Formula  System  Functional  Pt-O distance (breaking bond) [Å]  Pt-O Mayer bond order (breaking bond)  Si-I distance (breaking bond) [Å]  Si-I Mayer bond order (breaking bond)  Pt-I distance (forming bond) [Å]  Pt-I Mayer bond order (forming bond)
the transition state of the gas-phase ligand exchange Pt(acac)2 + SiH2I2 → Pt(acac)I + SiH2IOC(CH3)(CHC(CH3)(O))  singlet path; acac: acetylacetonate  ωB97X-D3(BJ)  2.00  0.75  2.43  1.09  2.78  0.34